Calculated properties

When Ta₂AsSe₂ (R3m) is calculated with r2SCAN+D4, the ΔEf is -0.8 eV atom⁻¹.
We ran r2SCAN+rVV10 on scheelite-type AgIO₄ and found that its ΔEf is -0.2 eV atom⁻¹.
When ThRhP (P63/mmc) is calculated with r2SCAN meta-GGA, the ΔEf is -1.4 eV atom⁻¹.
We ran r2SCAN meta-GGA on Ir₂In₂B (Immm) and found that its ΔEf is -0.3 eV atom⁻¹.
We ran BEEF-vdW on BaGd₃Pt₄ (Pmmn) and found that its ΔEf is -1.1 eV atom⁻¹.
We ran r2SCAN meta-GGA on ZnAl₂O₄ spinel (Fd3̄m) and found that its ΔEf is -2.9 eV atom⁻¹. Measurements on ZnAl2O4 (Fd-3m) find a formation enthalpy of -2067 kJ/mol (cubic).
When Mn18Al24Pb5 (P4/mmm) is calculated with r2SCAN meta-GGA, the ΔEf is -0.2 eV atom⁻¹.
When Ni₂Ga₃ (P3̄m1) is calculated with r2SCAN meta-GGA, the ΔEf is -0.4 eV atom⁻¹.
When MoAs₂ (C2/m) is calculated with r2SCAN meta-GGA, the ΔEf is -0.3 eV atom⁻¹.
We ran r2SCAN meta-GGA on W₅Al₂C₄ (R3m) and found that its ΔEf is -0.1 eV atom⁻¹.
When ThNiPN (P4/nmm) is calculated with r2SCAN meta-GGA, the ΔEf is -1.4 eV atom⁻¹.
When Zr2Ga3Sb (Pmma) is calculated with r2SCAN meta-GGA, the ΔEf is -0.5 eV atom⁻¹.